Calculated properties

| Formula | Case | Theory | Remark | Core-level Ti 2p3/2 binding energy (from the Fermi level, calibrated to one measured line) [eV] |
|---|---|---|---|---|
| clean C54-TiSi₂(001) | surface Ti atom (bonded to 8 Si, and to Cl of the adsorbate; 0.1 Å above the adsorbate-free surface's top heavy atom) beside reacted SiH3Cl (split into SiH3 (on Si and Ti) and Cl (on Ti)), coverage 0.64 × 10¹⁴ cm⁻² | PBEsol ΔSCF on r2SCAN+rVV10 geometries | its lab check passed, but had no case like this; the thin slab distorts; the surface is metastable, as it has a lower form; its calibration, in a metal, may not carry over; other products may be lower | 454.14 |
| bare TiN(100) | surface Ti atom (bonded to 5 N, and to O of the adsorbate; level with the adsorbate-free surface's top heavy atom; one of 2 alike) beside reacted BuPO3H2 (split into C4H10O3P (on Ti) and H (on Ti)), coverage 0.56 per nm² | PBEsol ΔSCF on r2SCAN+rVV10 geometries | its lab check passed, but had no case like this; its calibration, in a metal, may not carry over; other products may be lower | 455.21 |